| crystal | space group | method | result |
|---|---|---|---|
| Pt3GeSi2 | Cm | HSE06 | electronic DOS in a window of about ±0.2 eV centered on the Fermi energy 0.323 states/eV per atom |
| Ba₂Au | P3̄m1, trigonal | optB86b-vdW | electronic DOS in a window of about ±0.2 eV centered on the Fermi energy 0.830 states/eV per atom; mean magnitude of the group velocity on the Fermi surface 4.252 10⁵ m/s |